Calculated properties

formula  system  method  remark  result
thermal Ir ALD on Ir(111) (Ir(hfac)(CO)₂/purge/HCOOH/purge)  doses: 10 Pa for 2 s then 100 Pa for 10 s, with 5 s purges, hfac: hexafluoroacetylacetonate  a mean-field microkinetic model on optB88-vdW//rev-vdW-DF2 (worse than guessing on published processes)  this model missed its lab check; the model has no sink for the precursor's carbon, so any that stays limits growth; self-limited growth, with solid C favoured  net Ir atom uptake per ALD cycle at 200 °C 0.20 atoms/nm²; net Ir atom uptake per ALD cycle at 400 °C 2.7 atoms/nm²
an extra Sr atom in porous organosilicate glass (SiCOH) with two methyl groups to three Si  charge +2, mean over cells' lowest sites  r²SCAN  the glass is a bond-switching model  Bader partial charge of strontium 1.70 e; net magnetic moment (spin) 0.0 μB
reaction TaCp2* + H* → Ta(Cp)* + CpH* on Si-terminated TaSi2(10-12)  -  optB88-vdW//rev-vdW-DF2  this method puts whole depositions too far uphill  reaction energy at infinite separation of the adsorbed species -1.18 eV
alpha-GaN  In on the Ga site next to Sn on the Ga site (In_Ga–Sn_Ga), charge +1, atom: In with 4 N at 2.09 to 2.13 Å, part of the defect  PBEsol ΔSCF on r2SCAN geometries  such values missed their lab check, which had only other elements  In 3d core-level shift with respect to In_Ga in the 0 charge state 0.44 eV